Calculated properties

reactant-complex minimum on the gas-phase potential energy surface for the oxidative addition CoH(PF3)3 + CH3CH2I → CoH(C2H5)I(PF3)3, multiplicity = 1 by ωB97X-D3(BJ) => C-I distance (bond that the reaction breaks) 2.13 Å, C-I Mayer bond order (bond that the reaction breaks) 1.00, Co-C distance (bond that the reaction forms) 3.65 Å, Co-C Mayer bond order (bond that the reaction forms) 0.00, Co-I distance (bond that the reaction forms) 2.51 Å, Co-I Mayer bond order (bond that the reaction forms) 0.61